Calculated properties

| Formula | Space group | System | experiment | Method | Calculated smallest direct gap [eV] |
|---|---|---|---|---|---|
| rhombohedral ordered Ga0.8Al0.2Sb | #160 | - | Ga0.8Al0.2Sb (alloy, F-43m): band gap 0.94 eV (300 K, cast ingot, p-type 8.6e17 to 2.8e18 cm-3, optical) | PBE0 | 1.482 |
| MgSiO3 | R3c | (11-20) surface, 9.8 Å film | bulk MgSiO3 (enstatite, Pbca): band gap 8.8 eV (300 K, normal-incidence specular reflectance) | LDA | 3.284 |